Computed values

delta2-molybdenum mononitride, uniaxial ε_[0001] = +1%, ε<sub>⊥</sub> = 0 by MACE-MPA-0 (machine-learned potential) → wavenumber of the lowest-lying optical phonon at the Brillouin zone centre (negative if imaginary) 54.28 1/cm
Bi1 La1 O6 Sc2 (No. 123) by SevenNet-l3i5 (machine-learned potential) → wavenumber of the lowest-lying optical phonon at the Brillouin zone centre (negative if imaginary) -210.6 1/cm
ordered Ba<sub>0.5</sub>Sr<sub>0.5</sub>O (No. 166), under biaxial strain of -4.5% in the (0001) plane by PBEsol+D3(BJ) → wavenumber of the lowest-lying optical phonon at the Brillouin zone centre (negative if imaginary) 78.61 1/cm, average ε<sub>∞</sub> 4.254
yttrium niobate (YNbO<sub>4</sub>) (No. 65) by PBEsol → wavenumber of the lowest-lying optical phonon at the Brillouin zone centre (negative if imaginary) -179.7 1/cm, average ε<sub>∞</sub> 5.331, polarization-averaged long-wavelength refractive index 2.309
ordered CuIn<sub>0.5</sub>Al<sub>0.5</sub>O<sub>2</sub> (No. 12) by PBE → wavenumber of the lowest-lying optical phonon at the Brillouin zone centre (negative if imaginary) 100.1 1/cm
CaF2-type nickel disilicide, uniaxial ε_[001] = -4.5%, ε<sub>⊥</sub> = 0 by PBEsol → wavenumber of the lowest-lying optical phonon at the Brillouin zone centre (negative if imaginary) 334.1 1/cm
t-tellurium, (11-20) in-plane biaxial strain of +1.5%, no out-of-plane cell relaxation by PET-MAD-S 1.6+D3(BJ) (machine-learned potential) → wavenumber of the lowest-lying optical phonon at the Brillouin zone centre (negative if imaginary) 82.74 1/cm
cubic potassium bismuthide, -1% [110] uniaxial strain by SevenNet-l3i5+D3(BJ) (machine-learned potential) → wavenumber of the lowest-lying optical phonon at the Brillouin zone centre (negative if imaginary) 62.86 1/cm
O3 Pd1 Sr2 (No. 71), -1% [001] uniaxial strain by WC → wavenumber of the lowest-lying optical phonon at the Brillouin zone centre (negative if imaginary) -119.3 1/cm
cubic NaTaO3 (Pm-3m), +3% biaxial strain in the (001) plane, other dimensions held by SevenNet-0 (machine-learned potential) → wavenumber of the lowest-lying optical phonon at the Brillouin zone centre (negative if imaginary) -208.2 1/cm
orthorhombic calcium bromide by r2SCAN+D4 → wavenumber of the lowest-lying optical phonon at the Brillouin zone centre (negative if imaginary) 40.81 1/cm, average ε<sub>∞</sub> 3.051, polarization-averaged long-wavelength refractive index 1.747
Cd3 Se2 Te1 (No. 156), under biaxial strain of +3% in the (0001) plane by MACE-MPA-0+D3(BJ) (machine-learned potential) → wavenumber of the lowest-lying optical phonon at the Brillouin zone centre (negative if imaginary) 25.21 1/cm
ordered Mo<sub>0.25</sub>W<sub>0.75</sub> (No. 225) by r²SCAN → wavenumber of the lowest-lying optical phonon at the Brillouin zone centre (negative if imaginary) 175.1 1/cm
Pb2TiVO6 (P4/mmm) by SevenNet-l3i5 (machine-learned potential) → wavenumber of the lowest-lying optical phonon at the Brillouin zone centre (negative if imaginary) -189.8 1/cm
γ-InSe (R3m), +3% uniaxial strain along [0001] by r2SCAN+D3(BJ)-ATM → wavenumber of the lowest-lying optical phonon at the Brillouin zone centre (negative if imaginary) 39.76 1/cm
zinc sulphide (ZnS) (No. 181) by PET-MAD-S 1.6 (machine-learned potential) → wavenumber of the lowest-lying optical phonon at the Brillouin zone centre (negative if imaginary) 65.43 1/cm
Li3VO4 (Pmn21), -1.6% uniaxial strain along [010] by PBE → wavenumber of the lowest-lying optical phonon at the Brillouin zone centre (negative if imaginary) 144.5 1/cm, average ε<sub>∞</sub> 3.190, polarization-averaged long-wavelength refractive index 1.786
Ge1 Mg1 P4 Si2 (No. 82) by PET-OMat-S (machine-learned potential) → wavenumber of the lowest-lying optical phonon at the Brillouin zone centre (negative if imaginary) 102.6 1/cm
Al1 In1 Mg1 O4 (No. 160), external pressure of 3 GPa by PBE → wavenumber of the lowest-lying optical phonon at the Brillouin zone centre (negative if imaginary) 117.8 1/cm, average ε<sub>∞</sub> 3.605, polarization-averaged long-wavelength refractive index 1.899, birefringence (n<sub>e</sub> − n<sub>o</sub>) -0.090
Cl1 Cs2 F1 (No. 166), under biaxial strain of +2.4% in the (0001) plane by PBEsol → wavenumber of the lowest-lying optical phonon at the Brillouin zone centre (negative if imaginary) 45.62 1/cm
ordered Hg<sub>0.25</sub>Zn<sub>0.75</sub>S (No. 6), under biaxial strain of +1% in the (010) plane by Stillinger-Weber (force field) → wavenumber of the lowest-lying optical phonon at the Brillouin zone centre (negative if imaginary) 70.20 1/cm
ordered Ge<sub>0.375</sub>Si<sub>0.625</sub> (No. 8), +1.5% [100] uniaxial strain by PBEsol → wavenumber of the lowest-lying optical phonon at the Brillouin zone centre (negative if imaginary) 76.46 1/cm
Hg1 S3 Zn2 (No. 156) by Stillinger-Weber (force field) → wavenumber of the lowest-lying optical phonon at the Brillouin zone centre (negative if imaginary) 33.43 1/cm
MoTaN2 (P-6m2) by MACE-MPA-0 (machine-learned potential) → wavenumber of the lowest-lying optical phonon at the Brillouin zone centre (negative if imaginary) -43.81 1/cm
Ag1 Hf2 (No. 139), (001) in-plane biaxial strain of +3%, no out-of-plane cell relaxation by CHGNet 0.3.0 (machine-learned potential) (remark: doubtful: it relaxed to a cell whose proportions differ from the given one's by over 8%) → wavenumber of the lowest-lying optical phonon at the Brillouin zone centre (negative if imaginary) 57.05 1/cm
K2GeF6 (P-3m1), -1% uniaxial strain along [0001] by PBEsol → wavenumber of the lowest-lying optical phonon at the Brillouin zone centre (negative if imaginary) 80.99 1/cm, average ε<sub>∞</sub> 2.110, polarization-averaged long-wavelength refractive index 1.453, birefringence (n<sub>e</sub> − n<sub>o</sub>) -0.014; vs experimental value: unstrained K2GeF6 (P-3m1): refractive index 1.381 (single crystal, at 589 nm, along c)
smithsonite (ZnCO3) (R-3c), +1.6% biaxial strain in the (0001) plane, other dimensions held by r²SCAN → wavenumber of the lowest-lying optical phonon at the Brillouin zone centre (negative if imaginary) 145.3 1/cm, average ε<sub>∞</sub> 3.232, polarization-averaged long-wavelength refractive index 1.798, birefringence (n<sub>e</sub> − n<sub>o</sub>) -0.235; vs experimental value: unstrained ZnCO3 (R-3c): refractive index 1.7; unstrained ZnCO3 (smithsonite, R-3c): size of the birefringence 0.23 (at 589 nm)
cobalt(II) selenide (CoSe) (No. 194) by r²SCAN → wavenumber of the lowest-lying optical phonon at the Brillouin zone centre (negative if imaginary) 105.7 1/cm
Ge7 Sn5 (No. 143) by PET-OMat-S (machine-learned potential) → wavenumber of the lowest-lying optical phonon at the Brillouin zone centre (negative if imaginary) 41.91 1/cm
cubic perovskite potassium magnesium fluoride, +3% [110] uniaxial strain by PBEsol → wavenumber of the lowest-lying optical phonon at the Brillouin zone centre (negative if imaginary) 126.1 1/cm, average ε<sub>∞</sub> 2.090, polarization-averaged long-wavelength refractive index 1.446; vs experimental value: unstrained KMgF3 (Pm-3m): refractive index 1.392 (at 589 nm); unstrained KMgF3 (cubic perovskite, Pm-3m): electronic permittivity 2.04
fluorite-type Al<sub>2</sub>Cu, external pressure of 5 GPa by PBEsol → wavenumber of the lowest-lying optical phonon at the Brillouin zone centre (negative if imaginary) 289.0 1/cm
ordered LuInAl<sub>0.5</sub>Ga<sub>0.5</sub>N<sub>3</sub> (No. 6) by MACE-MPA-0+D3(BJ) (machine-learned potential) → wavenumber of the lowest-lying optical phonon at the Brillouin zone centre (negative if imaginary) 85.70 1/cm